We ran r2SCAN on Hf(In) in zinc blende InP (net charge +1 e) and found that its on-site IFC of Hf (isotropic) is 14.1 eV/Å².
We ran HSE06 on Hf(Ga) in beta-Ga2O3 (C2/m, monoclinic) (Ga_oct site, defect charge +1) and found that its on-site IFC of Hf (softest axis) is 20.9 eV/Å², its Hf self-force constant in the principal direction of intermediate stiffness is 26.7 eV/Å² and its on-site force constant of Hf along the stiffest direction is 30.1 eV/Å².
When Hf(In) in ZnInGaO4 (R3m, rhombohedral) (ordered model, q = +1) is calculated with HSE06, the on-site IFC of Hf (softest axis) is 12.2 eV/Å², the Hf self-force constant in the principal direction of intermediate stiffness is 23.0 eV/Å² and the on-site force constant of Hf along the stiffest direction is 23.0 eV/Å².
We ran r2SCAN on Hf(Ge) in tetragonal GeO2 (uncharged) and found that its on-site IFC of Hf (softest axis) is 19.4 eV/Å², its Hf self-force constant in the principal direction of intermediate stiffness is 29.1 eV/Å² and its on-site force constant of Hf along the stiffest direction is 38.9 eV/Å².
We ran PBEsol on Hf(Zn) in wurtzite ZnO (net charge +2 e) and found that its on-site IFC of Hf (softest axis) is 27.2 eV/Å², its Hf self-force constant in the principal direction of intermediate stiffness is 32.8 eV/Å² and its on-site force constant of Hf along the stiffest direction is 32.8 eV/Å².